Calculated properties

DFT-r2SCAN gives gold incorporated on the rhodium sublattice (Au_Rh) (site 2 of 3) in La2Rh4NiAs3 (space group C222, orthorhombic) (1 in 12) a unit-cell edge length a of 6.104 Å, a length of lattice vector b of 6.002 Å, a lattice parameter c of 10.02 Å, a mean distance between the dopant and its 4 nearest neighbours of 2.630 Å and a lattice volume change on a per-atom basis of 1.418 %.
DFT-PBEsol gives Rb2KTcO4 (space group I-4) (remark: doubtful) a static dielectric constant ε_0 of 9.1.